Calculations on C16H10Cu3N7S3 [P1] with r2SCAN+rVV10 yield an elastic constant (C11) of 35.5 GPa, an elastic constant (C12) of 10.7 GPa, an elastic constant (C13) of 15.3 GPa, an elastic constant (C22) of 23.0 GPa, an elastic constant (C23) of 14.9 GPa and an elastic constant (C33) of 27.9 GPa.
With HSE06, we obtain for BaSI [C2/m] a calculated least direct gap of 2.66 eV, a calculated band gap with spin-orbit coupling of 2.26 eV and a calculated least direct gap with spin-orbit coupling of 2.66 eV.